Calculated properties

DFT-HSE06 predicts that a C dangling bond (backed by three Si, a C adatom over a second-layer C) near the interface of SiO2 on the polar faces of 4H-SiC (0.4 Å into the amorphous SiO₂ from interface 1, the Si face (0001) of 4H-SiC against SiO₂) (remark: one site in one model; one charge is only metastable; this method missed its lab check) has a thermodynamic charge-state transition energy (0/-1) measured from the valence band top of 4H-SiC of 3.26 eV.